With r2SCAN with semicore states, we obtain for an O atom (bonded to 1 In, 2 Ga and 1 Zn at 1.90 to 2.18 Å) in InGaZnO4 (amorphous, quench rate = 3 K/ps) (defect-free, melt-quenched sample 1) (remark: such values missed their lab check; a learned potential made the glass) a ¹⁷O quadrupole coupling constant (C_Q) of -2.51 MHz. With HSE06, we obtain for As on Si's site next to B on Si's site in α-quartz SiO2 (P3221) (charge +1, spin 1/2, about C1 symmetry, nucleus: O with 2 Si at 1.61 to 1.63 Å, 2.63 Å from the atom with the most spin) (remark: HSE06, which gave the structure, may spread the hole too far) a smallest-magnitude principal value of the ¹⁷O hyperfine tensor of -3.16 MHz, a ¹⁷O principal hyperfine coupling constant (middle by magnitude) of -3.22 MHz, a ¹⁷O principal hyperfine coupling constant (largest in magnitude) of -21.2 MHz and a core contribution to the ¹⁷O Fermi contact term of 4.74 MHz.